| Crystal | Space group | Case | Functional | Remark | Surface energy [J/m²] | experiment |
|---|---|---|---|---|---|---|
| MgV2O6 | C2/m | (110) surface, 9.6 Å film | DFT-r2SCAN | - | 0.77 | - |
| GaBP2(11-20) surface | P3m1 | t_film = 5.2 Å | DFT-PBEsol | - | 0.79 | - |
| B20 nickel monosilicide(001) surface | P213 | t_film = 6.8 Å | CHGNet 0.3.0 (machine-learned potential) | - | 0.63 | - |
| C40 tantalum disilicide(0001) surface | - | t_film = 4.4 Å | PET-OMat-S (machine-learned potential) | - | 1.96 | - |
| CdO | F-43m | (110) surface, 10.9 Å film | r²SCAN+D4 | doubtful: it includes the strain energy of another functional's geometry | 0.97 | CdO (Fm-3m): mean surface energy 0.5 J/m² (rough surface enthalpy from heat of dissolution of powder, heat of solution calorimetry) |
| Bi4PO4Cl(010) surface | C2/m | t_film = 3.9 Å | DFT-PBE | - | 0.35 | - |
| TaWMoP3(010) surface | Amm2 | t_film = 8.1 Å | DFT-PBEsol | - | 2.75 | - |
| GaInO3 | R-3 | (0001) surface, 4.7 Å film | DFT-PBE | doubtful: it includes the strain energy of another functional's geometry | 1.13 | - |
| GeSiO4(001) surface | P-421m | t_film = 16.7 Å | PET-OMAD-S (machine-learned potential) | - | 2.52 | - |
| NbWCN(11-20) surface | P3m1 | t_film = 4.4 Å | r²SCAN+SOC | doubtful: it includes the strain energy of another functional's geometry | 3.47 | - |
| K2PtCl6-type rubidium hexachlorotitanate(111) surface | - | t_film = 11.8 Å | DFT (LDA) | doubtful: it includes the strain energy of another functional's geometry | 0.11 | - |
| Ga2InP2As(010) surface | Imm2 | t_film = 12.0 Å | PET-OMAD-S (machine-learned potential) | - | 0.82 | - |
| AuSn2(100) surface | Pbca | t_film = 7.1 Å | PET-OMAD-S (machine-learned potential) | - | 0.69 | - |
| YSc2InN4(100) surface | I4/mmm | t_film = 7.0 Å | DFT-PBEsol | - | 1.08 | - |
| AuAlS3(010) surface | Cc | t_film = 16.9 Å | DFT-PBE | doubtful: it includes the strain energy of another functional's geometry | 0.26 | - |
| palladium(110) surface | - | t_film = 12.5 Å | AM05 | doubtful: it includes the strain energy of another functional's geometry | 1.94 | Pd (fcc, Fm-3m): mean surface energy 2.1 J/m² |
| ZnSnAsSb(11-20) surface | R3m | t_film = 6.4 Å | BLYP | doubtful: it includes the strain energy of another functional's geometry | 0.29 | - |
| YSc2AlN4 | C2/m | (010) surface, 8.0 Å film | DFT-PBE | - | 2.08 | - |
| Al3Zn(111) surface | Pm-3m | t_film = 11.6 Å | DFT-PBE | - | 0.75 | - |
| scheelite zirconium germanate(001) surface | - | t_film = 10.7 Å | DFT (LDA) | doubtful: it includes the strain energy of another functional's geometry | 1.40 | - |
| A-type scandium oxide(0001) surface | - | t_film = 16.6 Å | PET-OMat-S+D3(BJ) (machine-learned potential) | - | 0.83 | - |
| V2Al5(100) surface | P4/mbm | t_film = 13.4 Å | PET-MAD-S 1.6 (machine-learned potential) | - | 2.21 | - |
| InGa2Al2P5(100) surface | Imm2 | t_film = 3.9 Å | DFT (LDA) | - | 0.81 | - |
| trigonal tellurium(0001) surface | - | t_film = 9.9 Å | DFT (LDA) | - | 0.57 | - |
| α-calcium hydride(010) surface | - | t_film = 8.9 Å | DFT-r2SCAN | - | 0.73 | - |
| B2 ScAl | Pm-3m | (110) surface, 11.8 Å film | RPBE | doubtful: it includes the strain energy of another functional's geometry | 1.16 | - |
| zirconium titanate(100) surface | I-4m2 | t_film = 7.7 Å | DFT-PBEsol | doubtful: it includes the strain energy of another functional's geometry | 0.74 | - |
| monoclinic Y2O3 | C2/m | (100) surface, 11.3 Å film | DFT-PBE | doubtful: it includes the strain energy of another functional's geometry | 1.17 | Y2O3 (monoclinic, C2/m): mean surface energy 2.78 J/m² (surface enthalpy) |
| PtSeTe(11-20) surface | P3m1 | t_film = 9.8 Å | DFT-PBEsol | - | 0.94 | - |
| purple plague (AuAl2) | Fm-3m | (111) face, t_film = 13.9 Å | MS2 | doubtful: it includes the strain energy of another functional's geometry | 1.25 | - |
| monoclinic hafnium oxide(010) surface | - | t_film = 7.7 Å | DFT-PBE | doubtful: it includes the strain energy of another functional's geometry | 2.52 | - |
| NaNbO3 | R3c | (11-20) surface, 5.4 Å film | PET-OMat-S+D3(BJ) (machine-learned potential) | - | 0.91 | - |